Computed values

Crystal, Case, Theory, Remark, Γ-valley energy relative to the conduction band minimum in the undoped host [eV], Conduction valley shift (E_Γ − E_c)_doped − (E_Γ − E_c)_undoped [eV], Height of the conduction valley at 0.94 of the Γ-to-M distance above the conduction band minimum in the pristine host [eV], Doping-induced change in the energy of the conduction valley at 0.94 of the way along Γ→M relative to the CBM [eV]
GaAlAs2 (P-4m2) with a substitutional Cd concentration of 3.4×10²⁰/cm³ (3.12% of Ga lattice sites), "ordered alloy, neutral dopants in a periodic supercell, undoped r2SCAN lattice parameters, without SOC", TASK on r2SCAN geometries, not checked against measurements, 0.161, -0.001, 0.354, -0.013
carbon-doped GaAlAs2 (P-4m2) with [C_As] = 1.4×10²¹ cm⁻³ (6.25% of that sublattice), "ordered alloy, neutral dopants in a periodic supercell, undoped r2SCAN lattice parameters, without SOC", DFT (r2SCAN), not checked against measurements, 0.074, -0.115, 0.303, 0.048
silicon-doped GaAlAs2 (P-4m2) with [Si_Al] = 1.4×10²¹ cm⁻³ (12.5% of that sublattice), "ordered alloy, neutral dopants in a periodic supercell, undoped r2SCAN lattice parameters, without SOC", DFT (r2SCAN), not checked against measurements, 0.074, -0.059, 0.303, -0.007
GaAlAs2 (P-4m2) with Cd on 3.12% of the Al sites (3.4×10²⁰ cm⁻³), "ordered alloy, periodic array of neutral dopants, at the undoped r2SCAN lattice, no spin-orbit coupling", TASK on r2SCAN geometries, not checked against measurements, 0.161, -0.006, 0.354, 0.008
GaAlAs2 (P-4m2) with a substitutional Be concentration of 6.8×10²⁰/cm³ (6.25% of Al lattice sites), "ordered alloy, neutral dopants in a periodic supercell, undoped r2SCAN lattice parameters, without SOC", DFT (r2SCAN), not checked against measurements, 0.074, 0.007, 0.304, 0.013